Simulation summary

[rev-vdW-DF2] 1T-platinum(IV) selenide: lowest Γ-point phonon frequency excluding acoustic modes (imaginary reported as negative) = 163.0 cm-1